{"formula": "VNbO4", "sg": "C2/m", "case": "(110) surface, 3.7 Å film", "xc": "r2SCAN", "electron affinity [eV]": 4.41}